DFT results

compound; system; functional; remark; mean chain tilt from the substrate normal [deg]
hydroxylated α-Al2O3(0001), with 15.3 bridging OH per nm²; ordered monolayer of the aminosilane C8H21NSi (O-H* + R-SiMe2(NMe2) → O-SiMe2R* + HNMe2, R = butyl), 2.56 molecules per nm², 2 per cell; rev-vdW-DF2; "this kind of calculation missed its lab check; such tilts were far too large"; 23